Computed values

Q: What does r2SCAN+rVV10 give for a C atom (in C6H16HfN2O; bonded to 2 H, N and C; one of 2 alike) of the adsorbed product of the step O-Hf(NEtMe)3* + O → O-HfO(NEtMe)2* + NEtMe (earlier: Hf(NEtMe)4 binds at O-H and loses NEtMe as HNEtMe) on α-cristobalite SiO2(101) with 4.9 single silanols per nm² (coverage 0.61 per nm²) (remark: the product may have lower forms)?
A: The shortest C–H bond length is 1.09 Å, the C-H bond length (max) is 1.10 Å, the length of the C–N bond is 1.45 Å, the C–C bond length is 1.53 Å and the vertical distance above the highest heavy atom of the adsorbate-free surface is 3.9 Å.